(110)-oriented PbClBr surface [Pnma, No. 62], d_slab = 7.8 Å | DFT (r2SCAN) | electron affinity (EA): 3.26 eV
Mo2SSeTe2 [Cm, No. 8] | HSE06+D3 | calculated band gap Eg: 1.27 eV
Sr3In3SnGe2H3 [R3, No. 146] | PET-OMAD-S+D3(BJ) (machine-learned potential) | V/N: 20.9 A^3/atom
SrCa2Zn3 [P4/mmm] | DFT (r2SCAN) | ΔHf: -0.20 eV atom⁻¹
lanthanum nickel silicide (La3NiSi3) [Imm2, No. 44], (010) surface, d_slab = 10.8 Å | SevenNet-l3i5 (machine-learned potential) | surface formation energy: 1.04 J m-2
intermetallic ZrTi2Fe3 [P4/mmm, No. 123], Fe-site Co (next to 6 Fe, 4 Ti and 4 Zr), on 1 of 12 sublattice sites | HISS (remark: doubtful: the cell isn't fully relaxed) | average DOS within approximately ±0.4 eV of the Fermi level: 0.495 states/eV per atom | spin polarization near the Fermi level: -5.36 % | cell spin magnetic moment: 12.72 Bohr magnetons | largest local spin magnetic moment μ_spin: 3.123 Bohr magnetons
MoIr3O8 [R-3], neutral O vacancy (next to 2 Ir and 1 Mo), 24-atom cell, from the pure elements | revTPSS (remark: doubtful: it includes the strain energy of another functional's geometry) | defect formation energy: 3.90 eV
AgInSe2 [R-3m], Zn substituting for Ag, 1 in 7 | DFT-PBEsol | average DOS within approximately ±0.4 eV of the Fermi level: 0.296 states/eV per atom
Pd3PtNi4Sn8 [I4mm] | DFT (r2SCAN) | average DOS within approximately ±0.4 eV of the Fermi level: 0.366 states/eV per atom
NaAg2AsO4 [I-42m] | DFT-PBEsol | electron effective mass m*: 0.24 mₑ
(110)-oriented intermetallic RuPtNiAl3 surface [P4mm, No. 99], d_slab = 6.4 Å | DFT-PBEsol | vacuum work function: 4.87 eV
(101)-oriented NbSiSb surface [P4/nmm, No. 129], d_slab = 6.6 Å | PBEsol+DMFT | calculated band gap Eg: 0.00 eV